Computed values

- Ga2AlN3 (I-4m2), S substituting for N (next to 4 Ga), 1 in 15: PBE (remark: doubtful: the moment doesn't fit the electron count, so bands are partly filled on this k-mesh) total spin moment ms of the cell 0.794 μ_B, maximum local spin moment 0.016 μ_B
- δ′-Ti2N, neutral vacancy on the nitrogen sublattice, 30-atom cell, Ti-rich: MACE-MPA-0 (machine-learned potential) formation energy 0.3 eV
- AlInO3 (R3c): HSE06@PBE calculated min. direct gap 3.806 eV
- hexagonal GaS (P6_3mc, no. 186), two-dimensional crystal, 3 layers: HSE06@PBE calculated min. direct gap 2.840 eV [experimental value: bulk GaS (hexagonal layered, P63/mmc): smallest direct gap = 3.1 eV]
- rhombohedral ordered Ga0.8Al0.2As (R3m, no. 160), neutral vacancy on the gallium sublattice (site 3 of 4), 30-atom cell: B3LYP calculated widest gap in the density of states around EF 0.532 eV, calculated HOMO-LUMO energy gap ΔEHL 0.000 eV [experimental value: Ga0.8Al0.2As (alloy, F-43m): band gap = 1.76 eV (film, low temperature, -400 mV bias, photocurrent onset)]
- fluorite-type NiSi2, neutral silicon-on-nickel antisite, 24-atom cell, Si-rich: optB88-vdW (remark: doubtful: it includes the strain energy of another functional's geometry) formation energy 3.0 eV
- trigonal TiPtSe4 (P-3m1, no. 164), scandium substitutional on titanium, 1 in 4: GFN1-xTB (tight binding) (remark: doubtful: it relaxed to a cell whose proportions differ from the given one's by over 8%) mean density of states in a window of roughly ±0.4 eV centred on EF 0.950 states/eV per atom
- rhombohedral In2NbVO6 (R-3, no. 148): PBEsol ρ 6.737 g/cm^3, mean NN distance 2.043 Å, length of lattice vector a 5.573 Å, c 12.91 Å, average nearest-neighbor distance around V (CN = 6) 1.974 Å, average nearest-neighbor distance around Nb (CN = 6) 2.018 Å
- orthorhombic Ni2GaSb(100) slab (Pmn2_1, no. 31), 5.5 Å film: PBEsol mean density of states in a window of roughly ±0.2 eV centred on EF 0.653 states/eV per atom
- monoclinic ordered Hf0.5Ti0.5SSe (P2/m, no. 10), arsenic substitutional on selenium, 25% As: LDA mean density of states in a window of roughly ±0.4 eV centred on EF 0.311 states/eV per atom
- orthorhombic ordered Sn0.5Ge0.5ScSbS4 (C222, no. 21): PET-MAD-S 1.6 (machine-learned potential) maximum zone-centre vibrational frequency of the computational cell 286.6 cm⁻¹
- trigonal ordered W0.75Mo0.25B2 (P3m1, no. 156), oxygen substitutional on boron (site 6 of 8), 12.5% O: PBE (remark: doubtful) c 15.84 Å, change in cell volume per atom 13.08 %